Calculated properties

GGA-PBEsol run on PPdSr (P6_3/mmc) finished: e-ph-limited resistivity at 300 K, minimised over current direction = 19.29 micro-ohm cm, ρ_max/ρ_min over crystal directions = 23.42, phonon-limited electrical resistivity at 77 K from the Ziman formula = 4.86 micro-ohm cm, temperature coefficient of resistivity (TCR) due to electron-phonon scattering at 300 K = 0.36 % per K, Drude transport lifetime τtr at T = 300 K = 7.5 fs, unscreened plasma energy ħω_p calculated with the PBEsol functional = 4.80 eV
r²SCAN run on BaGe2Ru2 (Fddd) finished: solar absorptance of a flat surface = 53 %, −Re(ε)/Im(ε) at a wavelength of 633 nm = 0.00, spectral reflectance at 633 nm = 44 %, daylight transmittance at a film thickness of 10 nm = 26 %, polarization contrast in reflectance at 633 nm = 14 points, principal plasma energy ratio ħω_p,mid/ħω_p,max = 0.87
r²SCAN run on PbB2O3F2 (P31m) finished: ε∞ = 3.24, minimum optical phonon frequency at q = 0 = 101 cm^-1, highest zone-centre vibrational frequency including the LO shift = 1143 cm^-1, mean wavenumber of the polar vibrational modes = 118 cm^-1
AMSET without the carriers' screening of phonons (r2SCAN's bands fitted to HSE06's, with spin-orbit coupling) run on AsGa2InTe3 (Cm), temperature: 300, bands: hse06, carriers: holes, doping: 19 finished: AMSET hole drift mobility at T = 300 K = 70 cm² V⁻¹ s⁻¹, second-best-axis μp at 300 K computed with AMSET = 68 cm² V⁻¹ s⁻¹, POP share of the total hole scattering rate at 300 K (pure crystal) = 93 %, hole POP scattering rate at 300 K (undoped crystal) = 35.9 per ps, hole mobility at p = 10¹⁹ cm⁻³ and 300 K (AMSET) = 46 cm² V⁻¹ s⁻¹, AMSET-predicted p-type electrical conductivity at a carrier density of 10¹⁹ cm⁻³ and T = 300 K = 74 S/cm
PBEsol with the coupling to phonons run on InPb2SnTe4 (R-3m) finished: Sommerfeld coefficient = 13.68 mJ/(mol K²)
HSE run on C5H4 (C2/m) finished: calculated minimum vertical gap between the valence and conduction bands = 4.26 eV
r2SCAN+D4 run on ZrIrBi (F-43m) finished: net spin moment = 0.00 μB/atom
r2SCAN+rVV10 run on Cs2Po6Tl (I4/mmm) finished: width of the hyperbolic energy window = 2.78 eV, chroma C* = 7, CIELAB L* = 86, a* value = -2, yellowness (b*) = 7, lowest principal plasma energy = 0.32 eV
HSE run on Ga2S3 (gallium(III) sulfide) (C2/m) finished: calculated minimum vertical gap between the valence and conduction bands = 1.72 eV; vs measured: Ga2S3 (Cc): band gap 3.2 eV
a calculation of effective masses (r2SCAN on HSE06's structure, without spin-orbit coupling) run on S5SnSr4 (Imm2) finished: avg. mh* = 0.36 m_0, DOS effective mass of electrons mde = 0.81 m_0, electron effective mass in the lightest direction = 0.16 m_0, energy separation to the next conduction band at the CBM = 1.53 eV, hole density-of-states effective mass = 0.79 m_0, hole effective mass in the lightest direction = 0.19 m_0
a learned potential run on AlSbO4 (aluminum antimonate) (I4_1md), pair: Al Sb finished: minimum MLIP antisite pair formation energy (cells relaxed with the MLIP, not with DFT) = 0.75 eV, E(lowest other ordering) − E(crystal) from an ML potential (ML-relaxed cells without DFT relaxation, smallest cells only unless clearly negative in another) = -8 meV per atom
GGA-PBEsol run on LiPtH2 (R-3m) finished: e-ph-limited resistivity at 300 K, minimised over current direction = 3.04 micro-ohm cm, ρ_max/ρ_min over crystal directions = 136.04, phonon-limited electrical resistivity at 77 K from the Ziman formula = 0.78 micro-ohm cm, temperature coefficient of resistivity (TCR) due to electron-phonon scattering at 300 K = 0.36 % per K, Drude transport lifetime τtr at T = 300 K = 34.8 fs, unscreened plasma energy ħω_p calculated with the PBEsol functional = 5.56 eV